Simulation summary

compound; system; functional; remark; result
MgCp2 adsorbed on amorphous InGaZnO4 with 6.9 OH per nm²; molecular adsorption, coverage 0.86 nm⁻²; rev-vdW-DF2//r2SCAN+rVV10; "not checked against measurements; partly dissociated, with a bond stretched by over 18%; one small patch, and a learned potential made the glass; the surface is metastable, as it has a lower form; a bond of the surface opens"; adsorption energy (negative if bound) -1.80 eV
Ta(OMe)5 adsorbed on hydroxylated α-Al2O3(0001), with 15.3 bridging OH per nm²; molecular adsorption, coverage 0.73 nm⁻²; RPBE-D3//r2SCAN+rVV10; "not checked against measurements; counts from the monomer, though the vapour can be largely dimers"; adsorption energy (negative if bound) -1.64 eV
CF3COOH adsorbed on Si(111), with one H on each top Si atom; coverage 0.87 per nm², intact; r2SCAN+rVV10; "not checked against measurements; at best metastable, as a reacted form is lower in r2SCAN+rVV10"; adsorption energy (negative if bound) -0.26 eV
tBuOH adsorbed on bare Ge(100), with buckled dimers (p(2×2)); molecular adsorption, coverage 0.78 nm⁻²; ωB97M-V//r2SCAN+rVV10; the same calculation in r2SCAN+rVV10 missed its lab check; adsorption energy (negative if bound) -1.15 eV
RuCp2 adsorbed on bare anatase TiO2(101); coverage 0.86 per nm², intact; RPA@PBEsol//r2SCAN+rVV10; not checked against measurements; adsorption energy (negative if bound) -0.53 eV
ZnEt2 adsorbed on hydroxylated monoclinic HfO2(-111), with 2.3 terminal OH, 2.3 bridging OH and 2.3 H2O per nm²; coverage 0.76 per nm², intact; ωB97M-V//r2SCAN+rVV10; not checked against measurements; adsorption energy (negative if bound) -1.02 eV
surface-bound SiH2Cl2 on silicon-terminated tetragonal WSi2(112); -; optB88-vdW//rev-vdW-DF2; the same calculation in rev-vdW-DF2 missed its lab check; "adsorption energy (negative if bound) -0.46 eV; formation energy (against HCl(g), SiH4(g) and H2(g)) -2.10 eV"
Al(OMe)3 adsorbed on α-cristobalite SiO2(101) with 4.9 single silanols per nm²; molecular adsorption, coverage 0.61 nm⁻²; HSE06-D3//r2SCAN+rVV10; "the same calculation in r2SCAN+rVV10 missed its lab check; counts from the monomer, though the vapour can be largely dimers"; adsorption energy (negative if bound) -1.94 eV
Mo(N(CH3)2)4 adsorbed on Mo(110) precovered with 24.0 B per nm²; surface cell area 1.75 nm²; optB88-vdW//rev-vdW-DF2; "the same calculation in rev-vdW-DF2 missed its lab check on clean surfaces; the search may have missed a lower arrangement of the layer"; adsorption energy (negative if bound) -4.28 eV
Ta(NMe2)5 adsorbed on bare Rh(111); molecular adsorption, coverage 1.01 nm⁻²; r2SCAN+rVV10; "this method missed its lab check; at best metastable, as a reacted form is lower in r2SCAN+rVV10"; adsorption energy (negative if bound) -2.49 eV
HF adsorption on fluorinated bixbyite Y2O3(111), F coverage 9.3 nm⁻²; molecular adsorption, coverage 0.52 nm⁻²; HSE06-D3//r2SCAN+rVV10; "not checked against measurements; one of several forms of this termination; at best metastable, as a reacted form is lower in r2SCAN+rVV10"; adsorption energy (negative if bound) -0.79 eV
benzaldehyde adsorbed on W(110), with half a layer of O in threefold hollows (2×1); molecular adsorption, coverage 0.88 nm⁻²; r2SCAN+rVV10; not checked against measurements; adsorption energy (negative if bound) -1.90 eV